First-principles data

Sc₄RhAu₂Ga (R3̄m, No. 166)
functional: SG4
density of states within about 0.2 eV of the Fermi level: 0.668 states/eV per atom

TaSi (Cmmm)
functional: optB88-vdW
density of states within about 0.2 eV of the Fermi level: 0.424 states/eV per atom
mean Fermi velocity: 8.137 10⁵ m/s